Simulation summary

Within vdW-DF3-opt1, a (0 1 0)-oriented surface of TaNbN (P2$_1$/m) (9.3 Å film) is found to have a surface formation energy of 3.04 J/m2. The (010) surface of Sc5HfN6 (C2/m) (9.5 Å film) was studied in HSE03 (remark: doubtful: it includes the strain energy of another functional's geometry), where its surface formation energy equals 2.86 J/m2. A (1 0 0)-oriented surface of Pt$_5$NiGeSi$_2$ (I$\bar{4}$m2) (3.9 Å film) was studied in vdW-DF2 (remark: doubtful: it includes the strain energy of another functional's geometry), where its surface formation energy equals 0.94 J/m2. A (10$\bar{1}$0)-oriented surface of wurtzite CdSe (P6$_3$mc) (7.5 Å film) was studied in r²SCAN, where its surface formation energy equals 0.32 J/m2. Within r2SCAN+SOC, a (1 0 0)-oriented surface of BaAu$_4$As$_2$ (C2/m) (12.0 Å film) is found to have a surface formation energy of 0.64 J/m2. Within MACE-MPA-0 (machine-learned potential), a (1 0 0)-oriented surface of CaPdNiP$_2$ (I$\bar{4}$m2) (6.0 Å film) is found to have a surface formation energy of 0.97 J/m2. The (10-10) surface of V2Mo3Cr4 (P-3m1) (10.9 Å film) was studied in LDA (remark: doubtful: it includes the strain energy of another functional's geometry), where its surface formation energy equals 3.64 J/m2. The (100) surface of CsAlSe2 (C2/c) (10.6 Å film) was studied in LDA (remark: doubtful: it includes the strain energy of another functional's geometry), where its surface formation energy equals 0.22 J/m2.